trigonal LaFeN2(10-10) surface (space group P3121, No. 152), terminated by N over La, from the bulk band edges by r2SCAN meta-GGA → electron affinity 2.18 eV
LiTiO(PO4) (space group Pnma), (100) surface, ending in O over O, Ti, O2P and O, from the bulk band edges by HSE06 hybrid DFT → electron affinity 6.54 eV
BaSiO3 (space group P212121), (100) surface, ending in SiO over Ba2O4, from the bulk band edges by r2SCAN meta-GGA → electron affinity 0.87 eV
monoclinic Cu2Al2Se3S(001) surface (space group C2, No. 5), terminated by Se over Al, from the bulk band edges by r2SCAN meta-GGA → electron affinity 3.75 eV
G-La2Si2O7 (space group P21/c), (10-2) surface, ending in La over 2 O, from the bulk band edges by HSE06 hybrid DFT → electron affinity -1.08 eV
Ba4InIrO8 (space group Cmmm), (041) surface, ending in BaO over In and 2 O, from the bulk band edges by r2SCAN meta-GGA → electron affinity 3.12 eV
monoclinic TaNbO4(100) surface (space group C2/m, No. 12), terminated by O over Nb, from the bulk band edges by r2SCAN meta-GGA → electron affinity 3.77 eV
monoclinic RbV3O8(010) surface (space group P21/m, No. 11), terminated by VO over O, from the bulk band edges by r2SCAN meta-GGA → electron affinity 5.61 eV
DyAgSe2 (space group P212121), (011) surface, ending in Ag over Se, from the bulk band edges by HSE06 hybrid DFT (remark: 4f levels left out) → electron affinity 3.76 eV
orthorhombic CaAgF3(010) surface (space group Pnma, No. 62), terminated by F over Ca, from the bulk band edges by HSE06 hybrid DFT → electron affinity 2.64 eV
HgCdO2 (space group R-3m), (11-20) surface, ending in HgCdO2 over HgCdO2, from the bulk band edges by HSE06 hybrid DFT → electron affinity 4.05 eV
tetragonal Ga2SiTe(101) surface (space group I-42d, No. 122), terminated by half a layer of Ga over Te, from the bulk band edges by r²SCAN+rVV10 → electron affinity 3.71 eV
cubic In3(PO4)2(100) surface (space group I-43d, No. 220), terminated by 0.5 In (out of 3 In) over half a layer of O, P, 2 O, 2.5 In (out of 3 In) and 2 O, from the bulk band edges by HSE06 hybrid DFT → electron affinity 2.58 eV
cubic CsGeBr3 (space group Pm-3m), (221) surface, ending in half a plane of GeBr2 over CsBr, from the bulk band edges by HSE06 hybrid DFT → electron affinity 3.48 eV
orthorhombic indium(III) tungstate(010) surface, terminated by 4 O over W and 2 W, from the bulk band edges by r2SCAN meta-GGA → electron affinity 5.26 eV
triclinic calcium pyrovanadate(001) surface (space group P-1, No. 2), terminated by O over O and O, from the bulk band edges by HSE06 hybrid DFT → electron affinity 4.78 eV
monoclinic Ge4SeS3(001) surface (space group Pm, No. 6), terminated by S over Ge, Ge, S and S, from the bulk band edges by r²SCAN+rVV10 → electron affinity 4.30 eV
Sr2YRuO6 (space group P21/c), (10-1) surface, ending in O over O and O, from the bulk band edges by r2SCAN meta-GGA → electron affinity 4.22 eV
monoclinic silver metatitanate(110) surface (space group C2/c, No. 15), terminated by half a layer of Ag over O, from the bulk band edges by r2SCAN meta-GGA → electron affinity 4.00 eV
monoclinic monocalcium dialuminate(110) surface (space group C2/c, No. 15), terminated by O over Al, half a layer of O and Al, from the bulk band edges by r2SCAN meta-GGA → electron affinity 3.75 eV
orthorhombic HgBeS2(100) surface (space group Pna21, No. 33), terminated by S over Hg, from the bulk band edges by r2SCAN meta-GGA → electron affinity 4.22 eV
triclinic LiInNb3Cl9(001) surface (space group P-1, No. 2), terminated by In over Cl, from the bulk band edges by HSE06 hybrid DFT → electron affinity 3.79 eV
orthorhombic BaMg2Se3(001) surface (space group Immm, No. 71), terminated by BaSe over Mg, from the bulk band edges by HSE06 hybrid DFT → electron affinity 2.25 eV
monoclinic SrSi(AsO4)2(112) surface (space group C2/m, No. 12), terminated by O over O and As, from the bulk band edges by r2SCAN meta-GGA → electron affinity 4.28 eV
tetragonal Mg3Hg2Se5(100) surface (space group I-4m2, No. 119), terminated by Mg3Hg2Se5 over Mg3Hg2Se5, from the bulk band edges by HSE06 hybrid DFT → electron affinity 4.66 eV
Ca2B2O5 (space group P212121), (100) surface, ending in CaO2 (out of Ca2BO4) over B, half a plane of O, BO (out of Ca2BO4), Ca2O3 (out of Ca2BO4), B, half a plane of O, CaBO2 (out of Ca2BO4) and Ca2BO4, from the bulk band edges by HSE06 hybrid DFT → electron affinity 0.09 eV
C2H6CdO6 (space group P21/c), (100) surface, ending in HO2 over C, from the bulk band edges by r²SCAN+rVV10 → electron affinity 2.19 eV
Te2O3F2 (space group P-1), (1-10) surface, ending in O over O and TeF, from the bulk band edges by HSE06 hybrid DFT → electron affinity 2.56 eV
orthorhombic gallium iron oxide(100) surface, terminated by O (out of 3 O) over 2 O (out of 3 O) and Fe2Ga2O3, from the bulk band edges by r²SCAN+U → electron affinity 4.71 eV
monoclinic SrCa4O5(010) surface (space group C2/m, No. 12), terminated by SrCa4O5 over SrCa4O5, from the bulk band edges by HSE06 hybrid DFT → electron affinity -0.32 eV
orthorhombic LaPtO3(110) surface (space group Pbcm, No. 57), terminated by 2 O over La, from the bulk band edges by HSE06 hybrid DFT → electron affinity 4.25 eV
4H-stannic sulfide(0001) surface, terminated by S over Sn, from the bulk band edges by r²SCAN+rVV10 → electron affinity 5.39 eV; vs experiment: SnS2 (P-3m1): electron affinity 4.2 eV